DFT results

Crystal & Symmetry & System & Method & Remark & Result & expt. \\
\hline
Sr4MnTi3O12 & R-3m & temperature: 300, grain: 50 & Boltzmann equation in the hybrid HSE06 & without scattering by spins & direction-averaged lattice thermal conductivity κ_lat at 300 K from the HSE06 phonon BTE 5.76 W/m-K; lowest directional lattice thermal conductivity at 300 K from the Boltzmann transport equation with HSE06 5.73 W/m-K; ratio of maximum to minimum directional lattice thermal conductivity at 300 K from the Boltzmann transport equation with HSE06 1.02; κl,avg (HSE06, T = 300 K, grain size 50 nm) 5.2 W/m-K & - \\
ordered CaTe0.25Se0.75 & R3m & temperature: 300 & Boltzmann equation in the hybrid HSE06 & - & direction-averaged lattice thermal conductivity κ_lat at 300 K from the HSE06 phonon BTE 3.31 W/m-K; lowest directional lattice thermal conductivity at 300 K from the Boltzmann transport equation with HSE06 1.93 W/m-K; ratio of maximum to minimum directional lattice thermal conductivity at 300 K from the Boltzmann transport equation with HSE06 2.07; HSE06-BTE average phonon linewidth normalized by frequency at 300 K 1.66 %; ratio of coherences' conductivity κC to total lattice thermal conductivity at 300 K (Boltzmann equation, HSE06) 2.54 % & - \\
Zn2Ge3O8 & C2/m & temperature: 300 & Boltzmann equation in the hybrid HSE06 & - & direction-averaged lattice thermal conductivity κ_lat at 300 K from the HSE06 phonon BTE 13.79 W/m-K; lowest directional lattice thermal conductivity at 300 K from the Boltzmann transport equation with HSE06 10.73 W/m-K; ratio of maximum to minimum directional lattice thermal conductivity at 300 K from the Boltzmann transport equation with HSE06 1.58; HSE06-BTE average phonon linewidth normalized by frequency at 300 K 1.75 %; ratio of coherences' conductivity κC to total lattice thermal conductivity at 300 K (Boltzmann equation, HSE06) 2.67 % & - \\
wurtzite-derived Mg2SbN3 & Cmc21 & temperature: 300 & Boltzmann equation in the hybrid HSE06 & - & direction-averaged lattice thermal conductivity κ_lat at 300 K from the HSE06 phonon BTE 41.70 W/m-K; lowest directional lattice thermal conductivity at 300 K from the Boltzmann transport equation with HSE06 38.06 W/m-K; ratio of maximum to minimum directional lattice thermal conductivity at 300 K from the Boltzmann transport equation with HSE06 1.27; HSE06-BTE average phonon linewidth normalized by frequency at 300 K 0.49 %; ratio of coherences' conductivity κC to total lattice thermal conductivity at 300 K (Boltzmann equation, HSE06) 0.38 % & - \\
Cs2Mg3SnP4 & Cm & temperature: 300 & Boltzmann equation in the hybrid HSE06 & - & direction-averaged lattice thermal conductivity κ_lat at 300 K from the HSE06 phonon BTE 2.13 W/m-K; lowest directional lattice thermal conductivity at 300 K from the Boltzmann transport equation with HSE06 1.28 W/m-K; ratio of maximum to minimum directional lattice thermal conductivity at 300 K from the Boltzmann transport equation with HSE06 2.50; HSE06-BTE average phonon linewidth normalized by frequency at 300 K 1.57 %; ratio of coherences' conductivity κC to total lattice thermal conductivity at 300 K (Boltzmann equation, HSE06) 4.23 % & - \\
Y2O2Se & P-3m1 & temperature: 300 & Boltzmann equation in the hybrid HSE06 & - & direction-averaged lattice thermal conductivity κ_lat at 300 K from the HSE06 phonon BTE 14.12 W/m-K; lowest directional lattice thermal conductivity at 300 K from the Boltzmann transport equation with HSE06 12.86 W/m-K; ratio of maximum to minimum directional lattice thermal conductivity at 300 K from the Boltzmann transport equation with HSE06 1.15; HSE06-BTE average phonon linewidth normalized by frequency at 300 K 1.22 %; ratio of coherences' conductivity κC to total lattice thermal conductivity at 300 K (Boltzmann equation, HSE06) 0.95 % & - \\
half-Heusler ZrIrAs & F-43m & temperature: 300 & Boltzmann equation in the hybrid HSE06 & - & direction-averaged lattice thermal conductivity κ_lat at 300 K from the HSE06 phonon BTE 15.74 W/m-K; lowest directional lattice thermal conductivity at 300 K from the Boltzmann transport equation with HSE06 15.74 W/m-K; ratio of maximum to minimum directional lattice thermal conductivity at 300 K from the Boltzmann transport equation with HSE06 1.00; HSE06-BTE average phonon linewidth normalized by frequency at 300 K 0.45 %; ratio of coherences' conductivity κC to total lattice thermal conductivity at 300 K (Boltzmann equation, HSE06) 0.47 % & - \\
wurtz-kesterite Ag2ZnSiS4 & - & temperature: 300 & Boltzmann equation in the hybrid HSE06 & - & direction-averaged lattice thermal conductivity κ_lat at 300 K from the HSE06 phonon BTE 0.82 W/m-K; lowest directional lattice thermal conductivity at 300 K from the Boltzmann transport equation with HSE06 0.79 W/m-K; ratio of maximum to minimum directional lattice thermal conductivity at 300 K from the Boltzmann transport equation with HSE06 1.10; HSE06-BTE average phonon linewidth normalized by frequency at 300 K 4.17 %; ratio of coherences' conductivity κC to total lattice thermal conductivity at 300 K (Boltzmann equation, HSE06) 14.86 % & - \\
β-InSe & P63/mmc & temperature: 300 & Boltzmann equation in the hybrid HSE06+D3 & - & direction-averaged lattice thermal conductivity κ_lat at 300 K from the HSE06 phonon BTE 7.37 W/m-K; lowest directional lattice thermal conductivity at 300 K from the Boltzmann transport equation with HSE06 2.10 W/m-K; ratio of maximum to minimum directional lattice thermal conductivity at 300 K from the Boltzmann transport equation with HSE06 4.76; HSE06-BTE average phonon linewidth normalized by frequency at 300 K 0.89 %; ratio of coherences' conductivity κC to total lattice thermal conductivity at 300 K (Boltzmann equation, HSE06) 0.64 % & InSe (γ, R3m): thermal conductivity = 8.5 W/(m K) (in the basal plane) \\
ordered Mg0.75Hg0.25S & Pmn21 & temperature: 300 & Boltzmann equation in the hybrid HSE06 & - & direction-averaged lattice thermal conductivity κ_lat at 300 K from the HSE06 phonon BTE 4.70 W/m-K; lowest directional lattice thermal conductivity at 300 K from the Boltzmann transport equation with HSE06 4.06 W/m-K; ratio of maximum to minimum directional lattice thermal conductivity at 300 K from the Boltzmann transport equation with HSE06 1.25; HSE06-BTE average phonon linewidth normalized by frequency at 300 K 1.68 %; ratio of coherences' conductivity κC to total lattice thermal conductivity at 300 K (Boltzmann equation, HSE06) 4.43 % & - \\
MgGeTeO6 & P42nm & temperature: 300 & Boltzmann equation in the hybrid HSE06 & - & direction-averaged lattice thermal conductivity κ_lat at 300 K from the HSE06 phonon BTE 23.32 W/m-K; lowest directional lattice thermal conductivity at 300 K from the Boltzmann transport equation with HSE06 21.82 W/m-K; ratio of maximum to minimum directional lattice thermal conductivity at 300 K from the Boltzmann transport equation with HSE06 1.21; HSE06-BTE average phonon linewidth normalized by frequency at 300 K 0.83 %; ratio of coherences' conductivity κC to total lattice thermal conductivity at 300 K (Boltzmann equation, HSE06) 1.49 % & - \\
chromatite (CaCrO4) & - & temperature: 300 & Boltzmann equation in the hybrid HSE06 & - & direction-averaged lattice thermal conductivity κ_lat at 300 K from the HSE06 phonon BTE 4.69 W/m-K; lowest directional lattice thermal conductivity at 300 K from the Boltzmann transport equation with HSE06 4.01 W/m-K; ratio of maximum to minimum directional lattice thermal conductivity at 300 K from the Boltzmann transport equation with HSE06 1.50; HSE06-BTE average phonon linewidth normalized by frequency at 300 K 2.92 %; ratio of coherences' conductivity κC to total lattice thermal conductivity at 300 K (Boltzmann equation, HSE06) 8.10 % & - \\